Rh4SnSb (Cmcm) by DFT (r2SCAN) → average volume per atom 15.9 Å³ per atom
monoclinic PtRb3P2 (C2/c) by hybrid DFT (HSE06) → computed energy gap including spin-orbit interaction 0.00 eV
orthorhombic K3RbP2O7 (C222_1) by DFT (r2SCAN) → electron DOS effective mass 0.57 m0, effective density of states in the conduction band at 300 K 1.1e+19 cm^-3, energy of the next conduction band above the lowest one 0.46 eV, effective hole mass 16 m0, DOS effective mass m*_DOS (holes) 12 m0, hole effective density of states (Nv) at 300 K 9.8e+20 cm^-3
cubic Y6CaS8 (Fm-3m) by DFT (r2SCAN) → density of states at the Fermi level 0.27 per eV per atom